First-principles data

Task: estimate the r²SCAN+SOC result for Sn3Ge2Si7 [P3m1] (-2% biaxial strain in the (11-20) plane).
Answer: strain energy Es 10.27 meV per atom and mean in-plane normal stress in the tension-positive convention -3.489 GPa

Task: estimate the PET-OMat-S (machine-learned potential) result for Re3Ru [Imm2] (-3.6% uniaxial strain along [001], other dimensions held).
Answer: strain energy Es 34.64 meV per atom and σ_uniaxial (tensile > 0) -21.64 GPa

Q: What does PBEsol give for AgC2N3 [Pnma] (+2.4% biaxial strain in the (100) plane)?
A: The strain energy Es is 0.157 meV per atom and the mean in-plane normal stress in the tension-positive convention is 0.273 GPa.

Q: What does PBEsol give for monoclinic CsTaAs₂O₈ [C2/m] (+1% equibiaxial strain in (010))?
A: The strain energy Es is 0.139 meV per atom and the mean in-plane normal stress in the tension-positive convention is 0.388 GPa.

Task: estimate the PBEsol result for triclinic Li₂BeSiTe₄ [P1] ((001) in-plane biaxial strain of +4.5%, no out-of-plane cell relaxation).
Answer: strain energy Es 12.07 meV per atom and mean in-plane normal stress in the tension-positive convention 1.481 GPa

Task: estimate the PBEsol result for monoclinic Ag₅SbS₄ [C2/m] (uniaxial strain ∥ [100]: -1%).
Answer: strain energy Es 0.440 meV per atom and σ_uniaxial (tensile > 0) -0.713 GPa

Task: estimate the PET-OMat-S (machine-learned potential) result for AlGa4NP4 [R3m] (-3% biaxial strain in the (0001) plane).
Answer: strain energy Es 20.96 meV per atom and mean in-plane normal stress in the tension-positive convention -6.208 GPa

Q: What does HSE06+D3 give for thiourea (CH₄N₂S) [Pnma] (uniaxial strain ∥ [001]: +1.2%) (remark: doubtful: the cell may not be fully relaxed)?
A: The strain energy Es is -0.114 meV per atom and the σ_uniaxial (tensile > 0) is 0.358 GPa.